PBEsol on rescaled r²SCAN geometries predicts that Cl trapped at a vacancy of Si in rhodium monosilicide (RhSi) (Pnma) (Cl with 6 Rh and 2 Si neighbors) (remark: not checked against measurements) has a binding energy E_b between the vacancy and the Cl interstitial (zero-point vibrations omitted, positive if binding is favourable) of 5.05 eV and a zero-point-corrected vacancy binding energy E_bind of interstitial Cl (ZPE from r2SCAN, positive when binding is favorable) of 5.05 eV. RPBE on rescaled r²SCAN geometries gives Cl trapped at a vacancy of B in TaB2 (P6/mmm) (Cl next to 1 B) (remark: not checked against measurements; the real crystal is probably full of vacancies, unlike this ideal one; the small cell strains the interstitial, raising its energy) a binding energy E_b between the vacancy and the Cl interstitial (zero-point vibrations omitted, positive if binding is favourable) of 2.32 eV and a zero-point-corrected vacancy binding energy E_bind of interstitial Cl (ZPE from r2SCAN, positive when binding is favorable) of 2.36 eV. r²SCAN+rVV10 on rescaled r²SCAN geometries gives Cl trapped at a vacancy of B in hafnium diboride (HfB2) (P6/mmm) (Cl at a site neighboring 1 B) (remark: not checked against measurements) a binding energy E_b between the vacancy and the Cl interstitial (zero-point vibrations omitted, positive if binding is favourable) of 6.21 eV and a zero-point-corrected vacancy binding energy E_bind of interstitial Cl (ZPE from r2SCAN, positive when binding is favorable) of 6.25 eV. PBEsol on rescaled r²SCAN geometries gives Cl trapped at a vacancy of Pt in platinum dialuminide (PtAl2) (Fm-3m) (Cl at a site neighboring 8 Al) (remark: not checked against measurements; the lowest interstitial has a host atom off its site, which may take a high barrier to reach; in the undisturbed crystal it would dissolve less, bind to vacancies much more strongly and perhaps move faster) a binding energy E_b between the vacancy and the Cl interstitial (zero-point vibrations omitted, positive if binding is favourable) of 1.91 eV and a zero-point-corrected vacancy binding energy E_bind of interstitial Cl (ZPE from r2SCAN, positive when binding is favorable) of 1.91 eV.